First-principles data

crystal & symmetry & case & method & result \\
\hline
Sn7Se5Te2 & R-3m & +3.38% shear strain between [0001] and [1-100] & DFT (r2SCAN) & ΔE vs. the undeformed cell 4.698 meV per atom; shear stress 1.536 GPa \\
cadmium dibromide (CdBr2) & - & 2D form, -1% uniaxial strain in its plane, at right angles to a shortest lattice vector & DFT (LDA) & ΔE vs. the undeformed cell 0.391 meV per atom; in-plane uniaxial stress (+ tensile, − compressive) -0.284 N/m \\
ScAg2O4 & I41/a & +1% biaxial strain in the (001) plane & PET-OMat-S (machine-learned potential) & ΔE vs. the undeformed cell 1.679 meV per atom; average in-plane stress (σxx + σyy)/2 (tensile > 0) 2.251 GPa \\
Nb2CoIrNi8 & P-4m2 & -1.6% uniaxial strain along [100] & PET-OMat-S (machine-learned potential) & ΔE vs. the undeformed cell 2.910 meV per atom; uniaxial stress (tension positive) -4.890 GPa \\